Computed values

| crystal | space group | theory | result |
|---|---|---|---|
| Sr3In3Al2 | C2/m | r2SCAN meta-GGA | formation enthalpy -0.38 eV atom⁻¹ |
| AgCo2Se4 | Fd-3m | r2SCAN meta-GGA | mean Bader atomic volume of silver 21.7 Å3; mean Bader atomic volume of cobalt 10.6 Å3; mean Bader atomic volume of selenium 22.7 Å3 |
| KLa5V2O13 | C2/m | r2SCAN meta-GGA | number of 3p electrons per potassium atom in filled states 5.9; K 3p-band center vs. VBM (occupied states) -12.27 eV; number of 5d electrons per lanthanum atom in filled states 1.1; La 5d-band center vs. VBM (occupied states) -1.99 eV; number of 4f electrons per lanthanum atom in filled states 0.2; La 4f-band center vs. VBM (occupied states) -1.04 eV |
| SrIr3Cu2 | P6/mmm | r2SCAN meta-GGA | ε2 at 3 eV excluding the intraband (Drude) term 13; ε2 at 5 eV excluding the intraband (Drude) term 5.5 |
| Sc5Pd6Zn | Immm | r2SCAN meta-GGA | 3d-projected local density of states at the Fermi level per eV per scandium atom 0.63; 4d-projected local density of states at the Fermi level per eV per palladium atom 0.17; 3d-projected local density of states at the Fermi level per eV per zinc atom 0.006 |
| Sc11Fe4In9 | Cmmm | r2SCAN meta-GGA | V/N 20.4 Å^3/atom |
| Mg7Zn2In2 | C2/m | r2SCAN meta-GGA | reflectance (λ = 450 nm) 87 %; reflectance (λ = 550 nm) 86 %; reflectance (λ = 633 nm) 85 %; reflectance (λ = 650 nm) 85 % |
| HfCu4Zn5 | P4/mmm | r2SCAN meta-GGA | average partial charge on hafnium by Bader partitioning 0.98 e; average partial charge on copper by Bader partitioning -0.18 e; average partial charge on zinc by Bader partitioning -0.05 e |